harmonic transition-state theory on RPBE//rev-vdW-DF2 run on reaction WCp2* → W(cyclo[CCHCHCHCH])(Cp)* + H* on W(110) finished: log10(kf/s⁻¹) at 200 °C = 9.7, log10(kf/s⁻¹) at 300 °C = 10.3, log10(kf/s⁻¹) at 400 °C = 10.7, base-10 logarithm of the per-site reverse rate constant in s⁻¹ at 300 °C and unit coverages = 2.1
RPBE//PBE0-D3(BJ) run on the gas-phase reaction Ir(acac)(cod) → Ir(CH3)(cod) + CH3C(O)CHCO, acac: acetylacetonate, cod: 1,5-cyclooctadiene (remark: the same calculation in ωB97M-V missed its lab check on main-group barriers; the saddle lies below the separated products; a bond opens before this saddle, over an unknown barrier) finished: one-step enthalpy of activation, 298 K = 164.8 kJ/mol
GGA-PBEsol run on the asymmetric 48.9° grain boundary (1 -4 0)/(-10 -2 7) (Σ51) in L12 Al3Sc (remark: not checked against measurements) finished: EGB = 1.12 J/m²
CCSD(T)//ωB97X-D3(BJ) run on gas-phase ion-pair formation e⁻ + SiMe2(OSiH3) → SiMe(OSiH3)⁺ + CH3⁻ + e⁻ (remark: not checked against measurements) finished: thermochemical threshold at 0 K = 10.19 eV